Calculated properties

crystal, symmetry, method, average C-site bond length (2 nearest neighbors) [Å]
XeC2O4F2, C2/m, rVV10, 1.173